Formula	Case	Method	Remark	log10(sr) at 300 °C, with sr the reactive sticking coefficient without blocking by the layer
transfer of one hydrogen atom from CH3CH2I* to the surface, leaving CH3CHI*, on Rh(111) initially covered with 1.9 Cp rings/nm²	cell cross-section 1.57 nm^2	harmonic transition-state theory on optB88-vdW//rev-vdW-DF2	the same calculation in rev-vdW-DF2 missed its lab check on clean surfaces' barriers; any barrier to entering the layer is left out; only an estimate, as no saddle converged; may be too fast, as any rise to the separated fragments isn't counted; a reactant or product has no intact minimum; further bonds break past the saddle	0.0